At the GGA-PBEsol level, Cr substituting for Mo in ZrWMo2S8 (space group P-6m2) (1 in 6) shows a DOS near E<sub>F</sub> (about ±0.4 eV) of 0.153 states/eV per atom.
At the r²SCAN+rVV10 level, the As<sub>In</sub> defect in tetragonal AgInS<sub>2</sub> (1 of 10 replaced) shows a substitution energy of 2.65 eV.
According to GGA-PBEsol, Sc3Ir2NiSn3 (space group P-62m) has a heat of formation of -0.83 eV atom⁻¹.
At the HSE level, rhombohedral Cs<sub>3</sub>Rb<sub>2</sub>AuSb<sub>2</sub> (space group R-3m) shows a shear modulus (VRH average) of 6.63 GPa, an aggregate Young's modulus Y (VRH) of 17.27 GPa, a stiffness matrix element C11 of 27.01 GPa, a stiffness matrix element C12 of 11.01 GPa, a stiffness matrix element C13 of 4.49 GPa and a stiffness matrix element C33 of 36.69 GPa.
According to r²SCAN, tetragonal Mg<sub>2</sub>VRh<sub>5</sub>B<sub>2</sub> (space group P4/mbm) has a lattice constant a of 9.381 angstrom and a lattice parameter c of 2.888 angstrom.
According to GGA-PBEsol, orthorhombic ordered Rb<sub>0.25</sub>K<sub>0.75</sub>CO (space group Amm2) has a heat of formation of -0.86 eV atom⁻¹.
At the SG4 level, the neutral V<sub>Hf</sub> defect (site 2 of 2) in monoclinic Hf<sub>3</sub>Rh<sub>2</sub>NiGa<sub>2</sub>Al (space group Cm) (vs. pure elements, 27 atoms/cell) (remark: doubtful: it includes the strain energy of another functional's geometry) shows a defect formation enthalpy ΔH<sub>f</sub> of 3.87 eV.
At the r²SCAN level, the Cd<sub>In</sub> defect (site 1 of 2) in orthorhombic ordered In<sub>0.5</sub>Al<sub>0.5</sub>N (space group Pmm2) (1 of 12 replaced) (remark: doubtful: the moment doesn't fit the electron count, so bands are partly filled on this k-mesh) shows a net spin magnetization integrated over the cell of 0.778 μB and a maximum spin magnetic moment on a single atom of 0.192 μB.
At the r²SCAN level, triclinic ordered VPtS<sub>1.5</sub>Se<sub>2.5</sub> (space group P1) shows a maximum spin magnetic moment on a single atom of 1.190 μB.
According to r²SCAN+rVV10, the Ge<sub>Al</sub> defect in cubic NiAl<sub>2</sub>O<sub>4</sub> (space group Fd-3m) (1 of 16 replaced) (remark: doubtful: the cells may be in different spin or electronic states, so their differences needn't come from the stated change) has a DOS near E<sub>F</sub> (about ±0.4 eV) of 0.131 states/eV per atom and a maximum spin magnetic moment on a single atom of 1.635 μB.
At the r²SCAN+SOC level, Au3AgSn2 (space group Cmcm) (remark: doubtful: it includes the strain energy of another functional's geometry) shows a heat of formation of -0.06 eV atom⁻¹.
According to HSE, the (010) surface of InGa4As5 (space group Cm) (8.1 Å film) has an average nearest-neighbor distance of 2.459 angstrom, a separation of the film's two opposite outermost atomic planes of 6.859 angstrom and a shortest nearest-neighbor distance of 2.422 angstrom.